Calculated properties

CsAlC₂S₃O₃ (space group #1)
functional: r2SCAN
remark: doubtful
average electron effective mass: 2.18 m_0

In₄P₃As (space group #156)
functional: r2SCAN
average electron effective mass: 0.06 m_0

Ti₂Pt₂SnSi (space group #115)
functional: vdW-DF-C09
remark: doubtful
average electron effective mass: 0.59 m_0

Mg4SSeTe2 (space group P3m1)
functional: PBEsol
average electron effective mass: 0.21 m_0

Cs₄Ag₂CuAuTe₄ (space group #44)
functional: r2SCAN
average electron effective mass: 0.05 m_0

Cs₂HgGeSe₄ (space group #121)
functional: PBEsol
average electron effective mass: 0.47 m_0

GeSi3 (space group P-3m1)
functional: PBEsol
remark: doubtful: the gap is so narrow that the bands may be inverted
average electron effective mass: 0.28 m_0

H2Pb2SOI2 (space group Cm)
functional: optPBE-vdW
average electron effective mass: 0.38 m_0